| Compound | Space group | Theory | Result |
|---|---|---|---|
| In₂Au₁₀Ba | Fmmm, No. 69 | r²SCAN | V/N 20.6 Å3/atom |
| MoTiS₃ | P2₁/m, No. 11 | r²SCAN | stiffness matrix element C44 73.2 GPa; stiffness matrix element C55 59.4 GPa; stiffness matrix element C66 61.8 GPa; stiffness matrix element C15 1.0 GPa; stiffness matrix element C25 9.5 GPa; stiffness matrix element C35 27.9 GPa |
| Tl3U2NpSe6 | C2/m | r2SCAN+rVV10 shifted to the HSE06 gap | index of refraction at 23° to the b-axis for a wavelength of 589 nm 2.45; index of refraction at 589 nm along a principal axis tilted 23° from a 2.58; n(589 nm) nearly ⊥ ab 2.99 |
| In₂MnBiS₆ | P2₁/m, No. 11 | r2SCAN+rVV10 | magnitude of the spin contribution to the manganese magnetic moment in the presence of SOC 3.45 μ_B |
| ZrCuKCl₆ | P3̄1c, No. 163 | HSE06 | computed bandgap 2.64 eV |
| CaFe2Si2B | P4/mmm | r²SCAN | real part of the dielectric function at 633 nm 4.9; imaginary dielectric function ε_2(633 nm) 12 |
| AlCu | P2₁3, No. 198 | r²SCAN | real part of the dielectric function at 633 nm -25; imaginary dielectric function ε_2(633 nm) 53 |
| Ru₂PuYb | R3̄m, No. 166 | r²SCAN | Yb 5d PDOS at E_F (states/eV/Yb atom) 0.29; Yb 4f PDOS at E_F (states/eV/Yb atom) 1.76; Pu 6d PDOS at E_F (states/eV/Pu atom) 0.28; Pu 5f PDOS at E_F (states/eV/Pu atom) 0.94; Ru 4d PDOS at E_F (states/eV/Ru atom) 0.56 |
| Rb2MnTiS4 | Fddd | r2SCAN + spin-orbit coupling | MAE/V 0.0035 MJ/m³; MAE 0.0050 meV per magnetic atom |
| C₃₈H₂₈N₂O₈ | P1̄, No. 2 | r2SCAN+rVV10 | electron occupation of the 2p subshell per nitrogen atom 3.6; mean energy of the filled nitrogen 2p states measured from the valence band edge -4.20 eV |
| Bi₄Ba₅ | Cmce, No. 64 | r2SCAN + spin-orbit coupling | hole-band spin splitting 0.00 meV; linear-in-k valence-band spin-splitting parameter 0.00 eV Å; SOC-induced conduction-band spin splitting 0.00 meV; k-linear conduction-band spin-splitting coefficient 0.00 eV Å |
| TiMn₂S₄ | C2/m, No. 12 | r²SCAN | effective electron mass in the b direction 0.35 m_e; electron effective mass m_e* at 19° from c 1.5 m_e; conduction-band effective mass 19° off the bc-plane normal 3.1 m_e |